gaseous Hf(MeCp)2(OMe)⁻, singlet, anion of: methoxobis(methylcyclopentadienyl)hafnium by ωB97X-D3(BJ) (remark: more diffuse functions might bind the anion more) -> shortest Hf-C distance (center to ligand) 2.381 Å, longest Hf-C distance (center to ligand) 2.547 Å, Hf-O distance 2.024 Å, MeCp-Hf-MeCp angle 139 degrees, smallest MeCp-Hf-O angle 110 degrees, largest MeCp-Hf-O angle 111 degrees
anatase TiO2 (I41/amd), Sc on Ti's site by DD-RSH-CAM (remark: this method missed its lab check) -> highest stable charge 3 e, lowest stable charge -1 e